DFT results

Cl-terminated Si(110), band of the Si-Cl stretch of Cl bonded to Si (one mode per cell) at the reacting site before the step SiCl2(g) + Cl* → SiCl3* (at a surface Si atom), 1.3 nm² cell; rev-vdW-DF2; vibrational frequency in the harmonic approximation: 535 cm-1
α-cristobalite SiO2(101) with 4.9 single silanols per nm², band of the Si-O stretch of OH bonded to Si (mixed with the bend of OH bonded to Si; motion of the slab's own bonds; 5 modes per cell) at the reacting site before the step O-H* + HfCl4 → O-HfCl3* + HCl, 1.6 nm² cell; rev-vdW-DF2 (remark: such values missed their lab check in r2SCAN+rVV10); intensity-weighted band centre (harmonic): 893 cm-1